DFT results

Task: estimate the r2SCAN meta-GGA result for a Si vacancy near the interface of SiO2 on Si0.75Ge0.25(110) strained to Si (8.7 Å into the Si0.75Ge0.25 from interface 1, at a site bonded to 3 Ge + 1 Si) (remark: one site in one model; one charge is only metastable; not converged with the cell's size; the same calculation in HSE06 missed its lab check).
Answer: Fermi level position above the Si0.75Ge0.25 VBM where the stable charge state changes between +2 and +1 -0.44 eV and Fermi level position above the Si0.75Ge0.25 VBM where the stable charge state changes between +1 and 0 -0.28 eV